Calculated properties

PBEsol ΔSCF on r²SCAN+rVV10 geometries predicts that a C atom (bonded to H and 2 C; one of 2 alike) of intact adsorbed benzotriazole on p(2×2) asymmetric-dimer reconstruction of clean Si(100) (coverage 0.85 per nm²) (remark: not checked against measurements; less sure, as electrons probably drifted into a level that the hole pulls down) has a core-level C 1s binding-energy shift (relative to C bonded to H and 2 C in gaseous benzotriazole, 1.38 and 1.39 Å from its heavy neighbours) of -0.73 eV.

HSE06 on r²SCAN geometries gives an O atom (bonded to 2 In and 1 Zn; 3.71 Å from the defect) at interstitial H (charge -1; as H on metal; nearest metals Ga at 1.6 Å, Zn at 2.1 Å, Ga at 2.6 Å, Zn at 2.7 Å and Ga at 3.1 Å) in amorphous oxide with a metal composition of In:Ga:Zn = 1:1:2 (remark: such values missed their lab check; a learned potential made the glass; usually not the lowest form at this charge) a ¹⁷O quadrupolar coupling constant C_Q of 5.26 MHz.

harmonic transition-state theory on RPBE//rev-vdW-DF2 gives the dissociation of adsorbed SiCl₃N(CH₃)₂ into adsorbed N(CH₃)₂ and SiCl₃ on the Si-terminated (112) surface of tetragonal WSi₂ (remark: only an estimate, as no saddle converged; the reactant is unbound in this method, so this means little) a log10 k_fwd (s⁻¹) at 200 °C of 0.0, a log10 k_fwd (s⁻¹) at 300 °C of 2.3 and a log10 k_fwd (s⁻¹) at 400 °C of 3.9.

harmonic transition-state theory on rev-vdW-DF2 gives the dissociation step *Ti(NH₂)(HI)I₂ → *Ti(NH₂)I₂ + *HI on the (100) facet of TiN terminated by both N and Ti (remark: this method missed its lab check on barriers; a bond is so stretched that an adsorbate may be little more than its pieces; the path may not begin at the reactant's pose) a log10 k_fwd (s⁻¹) at 200 °C of 10.9, a log10 k_fwd (s⁻¹) at 300 °C of 11.1 and a log10 k_fwd (s⁻¹) at 400 °C of 11.3.